Calculated properties

When a free-standing 2.28 nm thick (100) film of Rh (space group Fm-3m) (12 atomic layers) is calculated with PBEsol on rescaled r2SCAN geometries (remark: not checked against measurements), the formation energy per atom relative to the parent bulk crystal at 0 K is 0.208 eV atom⁻¹ and the excess energy per unit nominal surface area at 0 K is 2.80 J m⁻².
We ran RPBE on rescaled r2SCAN geometries on a free-standing 0.79 nm diameter [100] nanowire of Nb (space group Im-3m) (9 atoms per repeat) (remark: not checked against measurements) and found that its formation energy per atom relative to the parent bulk crystal at 0 K is 1.235 eV atom⁻¹ and its excess energy per unit nominal surface area at 0 K is 2.12 J m⁻².